Simulation summary

Formula, Case, Functional, Remark, Change in s-orbital occupation in the atomic sphere relative to the same atom in the defect-free structure
amorphous InGaZnO4, "In atom (with a share of the trapped electrons; neighbours O at 2.10, 2.21, 2.34 and 2.41 Å; nearest metal In at 2.98 Å; 2.09 Å from the defect) at an O vacancy holding one H (charge -1; as H on metal; the missing O was bonded to 2 Ga and 1 Zn; nearest metals In at 2.0 Å, In at 2.1 Å, In at 2.4 Å, Ga at 2.8 Å and Ga at 3.5 Å)", r2SCAN, "a learned potential made the glass; it may ionize in a larger cell; metals trap two of the electrons, and in HSE06 such forms are almost never as stable as charge +1", 0.18